First-principles data

intermetallic NiPd4 (I4/mmm); DFT-r2SCAN; DOS at EF: 0.95 per eV per atom
La3CoGe2 (lanthanum cobalt germanide) (Pnma); DFT-r2SCAN; DOS at EF: 0.42 per eV per atom
Y6C2OSe3 (C2/m); DFT-r2SCAN; DOS at EF: 0.33 per eV per atom
Ag4MgPd3O8 (C2/m); DFT-r2SCAN; DOS at EF: 0.27 per eV per atom
Ba4Rh3Cu (Pmm2); DFT-r2SCAN; DOS at EF: 0.57 per eV per atom
intermetallic V5Fe6Ni (Immm); DFT-r2SCAN; DOS at EF: 0.90 per eV per atom
intermetallic WNi15Al4 (P4/mmm); DFT-r2SCAN; DOS at EF: 0.43 per eV per atom
intermetallic NbMoRhIr (Pmmm); DFT-r2SCAN; DOS at EF: 0.74 per eV per atom